## C₁₆H₂₁BrO (space group #4)
r²SCAN+rVV10 results
quadrupole coupling size (Br): 534 MHz
highest NQR line (Br): 268 MHz

## Ca₂RuIr₃Ga₄ (space group #115)
r2SCAN results
quadrupole coupling size (Ru): 84.6 MHz
highest NQR line (Ru): 25.4 MHz